DFT results

Y2Cu2Te [P-6m2]; DFT (r2SCAN); frequency of the lowest Γ-point optical mode (negative values denote imaginary frequencies): 68.41 1/cm
TaCuGa2 [P4/mmm]; DFT-PBEsol (remark: without LO-TO splitting); highest optical phonon frequency at Γ: 240 1/cm
Cs2KInBrCl3 [Pm]; DFT (r2SCAN); D_calc: 3.283 g/cm3; mean NN distance: 3.248 Å; length of lattice vector a: 8.249 Å; b: 4.751 Å; lattice parameter c: 8.285 Å; angle β between the conventional lattice vectors a and c: 109.3 °
SrAl2O4 [Pnma], on the lattice of CaAl2O4; DFT (r2SCAN); mean NN distance: 1.960 Å; mean Sr-site bond distance (CN = 8): 2.430 Å
Mg3Pt2Au [P4/mmm], +1.5% biaxial strain in the (110) plane; SCAN; calculated band gap: 0.00 eV
Au2AlGaS4 [I-4]; DD-RSH-CAM; calculated band gap: 1.82 eV
CeHI2 [P63/mmc]; r2SCAN+D3(BJ); magnetization M: 0.25 Bohr magnetons per atom
VSn [I4/mmm]; rev-vdW-DF2; volume: 19.6 Å³/atom
WCo4Al3 [I4/mmm]; hybrid DFT (HSE06); magnetization M: 0.39 Bohr magnetons per atom
W2IrPt [Cmmm]; SCAN; calculated band gap: 0.00 eV
Rb2AuAgSe2 [C2/m]; GW (G0W0@HSE06); calculated band gap: 3.03 eV
CuSnBi [P63mc], at 2 GPa; r2SCAN-L; N(E) within ~0.2 eV of E_F: 0.418 states/eV per atom
Cd4S3Te [Cm], -1% uniaxial strain along [100]; hybrid DFT (HSE06); frequency of the lowest Γ-point optical mode (negative values denote imaginary frequencies): 34.27 1/cm
AgCuZnGeTe4 [I-4], +0.75% biaxial strain in the (001) plane; r2SCAN-L; calculated band gap: 0.00 eV
HfTaMo2C4 [Cmmm]; hybrid DFT (HSE06); N(E) within ~0.2 eV of E_F: 0.325 states/eV per atom
AgLa2Y [I-4m2]; r2SCAN+SOC (remark: doubtful: the average over energy may be far from the value at the Fermi level itself, and can even change the other way); N(E) within ~0.2 eV of E_F: 1.449 states/eV per atom
KCu2VO4 [I-42m]; DFT-PBEsol; direction-averaged hole mass m_h (harmonic mean): 0.946 m₀
LiSr2NS [P4/mmm]; DFT-PBEsol; θ_D^el: 395.2 K
Mg2HgZnTe4 [P-4m2]; WC; heat of formation: -0.52 eV per atom
CuAl2AsTe2 [I-4m2]; PET-OMat-S (machine-learned potential); Hill-averaged shear modulus G_H: 28.00 GPa; polycrystalline Young's modulus (Hill): 72.05 GPa; c11: 100.6 GPa; c12: 25.84 GPa; c13: 43.33 GPa; c33: 80.41 GPa
TaIrCoAl [R3m]; DFT (r2SCAN); largest single-site spin moment (m_max): 1.661 μ_B
MgYCu2 [Fm-3m], on the lattice of MgYAu2; TM; N(E) within ~0.2 eV of E_F: 0.856 states/eV per atom; ⟨v_F⟩: 4.375 10⁵ m/s
Mg5SSe4 [Immm]; DFT-PBEsol; bulk modulus: 67 GPa
ScInGaAl3P6 [P3]; r2SCAN+D3(BJ)-ATM; calculated band gap: 2.03 eV